Compound	Space group	Case	Theory	Remark	Result
rhombohedral perovskite AlLaO3	-	interstitial hydrogen atom (H_{i}), net spin 1 μB at charge 0 and 0 μB at charge -1	DFT-HSE06	one charge is never the lowest (negative U); one vibration describes it poorly; such values missed their lab check	HR factor, q = 0, starting at the q = -1 geometry 26; effective phonon energy ħΩ in charge state 0, along the 0/-1 configuration coordinate 47 meV; HR factor, q = -1, starting at the q = 0 geometry 40; effective phonon energy ħΩ in charge state -1, along the 0/-1 configuration coordinate 48 meV; spectral width of the emission at T = 0 K (h⁺ capture, initial q = -1) 0.47 eV
α-Al2O3	R-3c	C on O's site next to a vacancy of O, net spin 0 μB at charge +2 and 1 μB at charge +1, in a metastable form at charge +2	DFT-r2SCAN	a lower electronic state was found; one vibration describes it poorly; such values missed their lab check	HR factor, q = +2, starting at the q = +1 geometry 31; effective phonon energy ħΩ in charge state +2, along the +2/+1 configuration coordinate 30 meV; HR factor, q = +1, starting at the q = +2 geometry 60; effective phonon energy ħΩ in charge state +1, along the +2/+1 configuration coordinate 49 meV
monoclinic Ga2O3	-	phosphorus-for-oxygen substitution (P_{O}), on the O site with 4 Ga neighbours at a mean 2.01 Å, net spin 1 μB at charge +4 and 0 μB at charge +3	DD-r²SCAN	it has rearranged away from the named sites; one charge is never the lowest (negative U); the same atoms are lower as another defect; an unsure charge correction; one vibration describes it poorly; such values missed their lab check	HR factor, q = +4, starting at the q = +3 geometry 45; effective phonon energy ħΩ in charge state +4, along the +4/+3 configuration coordinate 27 meV; HR factor, q = +3, starting at the q = +4 geometry 64; effective phonon energy ħΩ in charge state +3, along the +4/+3 configuration coordinate 28 meV; free-to-bound emission linewidth at 0 K (electron capture in charge state +4) 0.42 eV
anatase TiO2	No. 141	nitrogen-for-oxygen substitution (N_{O}), net spin 1 μB at charge +2 and 0 μB at charge +1, in a metastable form at charge +1	DFT-r2SCAN	one charge is never the lowest (negative U); it has rearranged away from the named sites; a lower electronic state was found; one vibration describes it poorly; such values missed their lab check	HR factor, q = +2, starting at the q = +1 geometry 51; effective phonon energy ħΩ in charge state +2, along the +2/+1 configuration coordinate 20 meV; HR factor, q = +1, starting at the q = +2 geometry 25; effective phonon energy ħΩ in charge state +1, along the +2/+1 configuration coordinate 35 meV